YNiP2 [I-4m2]
functional: r2SCAN
modulus of elasticity in shear: 85.9 GPa
Young's modulus: 211 GPa
Poisson's ratio: 0.23
mass density: 5.25 g/cm³
bulk modulus (K): 128 GPa
Ranganathan–Ostoja-Starzewski anisotropy index: 0.13

Y11Nb3O24 [P1]
functional: r2SCAN
modulus of elasticity in shear: 74.7 GPa
Young's modulus: 193 GPa
Poisson's ratio: 0.29
mass density: 5.36 g/cm³
bulk modulus (K): 154 GPa
Ranganathan–Ostoja-Starzewski anisotropy index: 0.24

anti-ThCr2Si2-type Ho2BiO2
functional: r2SCAN
modulus of elasticity in shear: 37.9 GPa
Young's modulus: 98.2 GPa
Poisson's ratio: 0.29
mass density: 9.61 g/cm³
bulk modulus (K): 78.1 GPa
Ranganathan–Ostoja-Starzewski anisotropy index: 1.0

C3H6AgClN4 [Pnma]
functional: r2SCAN+rVV10
modulus of elasticity in shear: 8.5 GPa
Young's modulus: 22.2 GPa
Poisson's ratio: 0.30
mass density: 2.50 g/cm³
bulk modulus (K): 17.2 GPa
Ranganathan–Ostoja-Starzewski anisotropy index: 4.1